Computed values

[r2SCAN] AgPt₉Y₂ (space group P4/mmm, tetragonal), neutral Y on the Pt site (Y_Pt) (site 4 of 4), periodic cell with 24 atoms: N(E) within ~0.4 eV of EF = 0.568 states/eV per atom
[AM05] ordered Mn₃Si₀.₇₅Ge₀.₂₅ (space group Pm3̄m, cubic) (remark: doubtful): N(E) within ~0.4 eV of EF = 0.954 states/eV per atom, degree of spin polarisation around EF = 66.99 %, maximum site-projected spin moment = 2.339 μ_B
[r²SCAN+rVV10] AlGa₃Pt₄La₂ (space group P4̄m2, tetragonal), neutral Pt on the La site (Pt_La), periodic cell with 30 atoms: N(E) within ~0.4 eV of EF = 0.560 states/eV per atom
[r2SCAN] W₇Ta (space group R3̄m, rhombohedral): N(E) within ~0.4 eV of EF = 0.346 states/eV per atom
[r²SCAN+SOC] Y₈Si₃Te₄Se (space group R3̄m, rhombohedral), neutral C interstitial (Cᵢ), periodic cell with 32 atoms: N(E) within ~0.4 eV of EF = 0.277 states/eV per atom
[HSE06] Zn₂AgZr (space group Fm3̄m, cubic), Mg dopant on a Zn site (Mg_Zn), 1/16 substitution: N(E) within ~0.4 eV of EF = 0.346 states/eV per atom
[PBEsol] Au₄LaBa (space group I4̄m2, tetragonal): N(E) within ~0.4 eV of EF = 0.517 states/eV per atom
[PBEsol] Al₇Rh₂Ru₅ (space group P2/m, monoclinic), Ag dopant on a Ru site (Ag_Ru) (site 2 of 3), 1/10 substitution: N(E) within ~0.4 eV of EF = 0.519 states/eV per atom
[HISS] Ta3W5 (space group Im-3m), Nb substituting for Ta, 1 in 12: N(E) within ~0.4 eV of EF = 0.474 states/eV per atom
[r2SCAN] fcc Ir (space group Fm3̄m, cubic), substitutional Pt (Pt_Ir), 1/27 substitution: N(E) within ~0.4 eV of EF = 0.895 states/eV per atom
[PBEsol] GaPt₂Fe (space group I4/mmm, tetragonal), neutral Ga on the Pt site (Ga_Pt), periodic cell with 32 atoms: N(E) within ~0.4 eV of EF = 0.821 states/eV per atom, degree of spin polarisation around EF = -66.46 %, total magnetic moment per cell = 25.01 μ_B, maximum site-projected spin moment = 2.906 μ_B
[r2SCAN] Sr3Ni4Sb4 (space group I-42m), La substituting for Sr, 1 in 9: N(E) within ~0.4 eV of EF = 0.631 states/eV per atom
[r2SCAN] Y3GeTe2 (space group C2/m): N(E) within ~0.4 eV of EF = 0.322 states/eV per atom
[r2SCAN] In₅Se₈ (space group I4̄m2, tetragonal): N(E) within ~0.4 eV of EF = 0.566 states/eV per atom
[HSE06+D3(BJ)] Sb₁₀Se₃ (space group R3̄m, rhombohedral), S dopant on a Se site (S_Se) (6-fold site), 1/12 substitution: N(E) within ~0.4 eV of EF = 0.104 states/eV per atom
[HSEsol] Al₃Cu₈Ru (space group P3m1, trigonal), neutral Ru on the Cu site (Ru_Cu) (site 1 of 8), periodic cell with 36 atoms: N(E) within ~0.4 eV of EF = 0.289 states/eV per atom
[PBEsol] In₂Pt₃ (space group P6₃/mmc, hexagonal), Hf dopant on an In site (Hf_In) (site 2 of 3), 1/16 substitution: N(E) within ~0.4 eV of EF = 0.243 states/eV per atom
[r²SCAN+D3(BJ)-ATM] ZrCaP₂ (space group R3̄m, rhombohedral), Sc dopant on a Zr site (Sc_Zr), 1/7 substitution: N(E) within ~0.4 eV of EF = 0.178 states/eV per atom
[HSE03] GaIr₄La₂As₃ (space group P4̄m2, tetragonal), neutral Ir vacancy (V_Ir) (site 3 of 3), periodic cell with 30 atoms: N(E) within ~0.4 eV of EF = 0.410 states/eV per atom
[r2SCAN] rhombohedral Sb, substitutional Fe (Fe_Sb), 1/32 substitution: N(E) within ~0.4 eV of EF = 0.288 states/eV per atom
[PBEsol] Co₈MoW₂Nb (space group P3m1, trigonal), neutral Mo on the W site (Mo_W) (next to 12 Co, 1 Nb and 3 W), periodic cell with 36 atoms: N(E) within ~0.4 eV of EF = 1.497 states/eV per atom
[PBEsol] Sn₃Si₈C₃ (space group Cm, monoclinic), Bi dopant on a Sn site (Bi_Sn) (site 2 of 3), 1/9 substitution: N(E) within ~0.4 eV of EF = 0.207 states/eV per atom
[vdW-DF2] MnIr3 (space group P63/mmc) (remark: not the ground state): N(E) within ~0.4 eV of EF = 1.219 states/eV per atom, degree of spin polarisation around EF = 45.39 %, maximum site-projected spin moment = 2.467 μ_B
[PBEsol+D3(BJ)] ordered CaMg₀.₅Zn₁.₅ (space group R3̄m, rhombohedral), Ga dopant on a Zn site (Ga_Zn), 1/12 substitution: N(E) within ~0.4 eV of EF = 0.579 states/eV per atom
[LDA] rutile IrO₂, Ru dopant on an Ir site (Ru_Ir), 1/8 substitution: N(E) within ~0.4 eV of EF = 0.481 states/eV per atom
[r2SCAN] GaZr₂ (space group P6₃/mmc, hexagonal), neutral Zr vacancy (V_Zr) (14-fold site), periodic cell with 36 atoms: N(E) within ~0.4 eV of EF = 0.823 states/eV per atom
[PBEsol] Ga₂MoTi₂ (space group P4/mbm, tetragonal), Zn dopant on a Ga site (Zn_Ga), 1/12 substitution: N(E) within ~0.4 eV of EF = 0.777 states/eV per atom
[LDA] RhZrMg₂ (space group F4̄3m, cubic), neutral Rh vacancy (V_Rh), periodic cell with 32 atoms: N(E) within ~0.4 eV of EF = 0.772 states/eV per atom
[LDA] Pt₉HfSc₂ (space group P4/mmm, tetragonal): N(E) within ~0.4 eV of EF = 0.535 states/eV per atom
[r2SCAN] CoFe₁₅ (space group Pm3̄m, cubic): N(E) within ~0.4 eV of EF = 0.706 states/eV per atom, degree of spin polarisation around EF = -60.54 %, maximum site-projected spin moment = 2.806 μ_B
[SOGGA] UPdGa (space group P-62m): N(E) within ~0.4 eV of EF = 1.842 states/eV per atom, degree of spin polarisation around EF = 66.09 %, maximum site-projected spin moment = 1.942 μ_B
[HSE06] ZnAg₃Y₄ (space group P4/mmm, tetragonal): N(E) within ~0.4 eV of EF = 0.573 states/eV per atom